DFT results

Compound, Symmetry, System, Method, Result
monoclinic Ta2WTe6, C2/m, -, r²SCAN+rVV10, interband contribution to ε2 at 0.5 eV 34; interband contribution to ε2 at 0.75 eV 16; interband contribution to ε2 at 1 eV 9.7; interband contribution to ε2 at 1.25 eV 6.9; interband contribution to ε2 at 1.5 eV 5.4; interband contribution to ε2 at 2 eV 9.9
HfZrPt2Sn2, Pm, 119Sn Mössbauer spectrum, r2SCAN, mean IS (vs. CaSnO3 or SnO2) 1.46 mm/s
Sb2OS2, Cmc21, -, r²SCAN+rVV10, me* along b 0.17 m0; electron mass parallel to the a-axis 0.29 m0; electron effective mass along c 0.89 m0
CaInNbO5, C2/c, -, r2SCAN, formation enthalpy -2.63 eV per atom
tetragonal TiNb2Sn, P42/mmc, -, r2SCAN, site-averaged Ti spin moment (incl. induced contributions) 1.29 μ_B
trigonal KAgCrBr6, P312, -, r²SCAN+U+rVV10, Ag 4d PDOS at EF (states/eV/Ag atom) 1.86; Cr 3d PDOS at EF (states/eV/Cr atom) 0.12; Br 4p PDOS at EF (states/eV/Br atom) 0.87
orthorhombic Ca5NbN5, Pbcm, -, r2SCAN, Nb 4d orbital occupancy per atom 3.2; normalized first moment of the occupied Nb 4d projected density of states about the VBM -2.65 eV; N 2p orbital occupancy per atom 4.6; normalized first moment of the occupied N 2p projected density of states about the VBM -1.36 eV
orthorhombic Y2Pd5Ag, Pbam, -, r2SCAN, reflectance at a wavelength of 450 nm 57 %; reflectance at a wavelength of 550 nm 54 %; reflectance at a wavelength of 633 nm 52 %; reflectance at a wavelength of 650 nm 52 %
orthorhombic Cu2CdSnSe2S2, Fmm2, -, HSE06, calculated Eg^dir 0.86 eV; calculated SOC-corrected band gap 0.82 eV; calculated lowest direct bandgap including spin-orbit interaction 0.82 eV
La4Cd3Tl, R-3m, -, r2SCAN, ⟨q_Bader⟩(La) 1.18 e; ⟨q_Bader⟩(Cd) -1.10 e; ⟨q_Bader⟩(Tl) -1.43 e
rhombohedral W2CrFe3, R-3m, -, r²SCAN with spin–orbit coupling, MAE/V -8.80 MJ/m³; E_MCA -1.4 meV per magnetic atom
hexagonal BaCu(CO3)F2, P63/m, -, r²SCAN+U, μ0M 0.12 T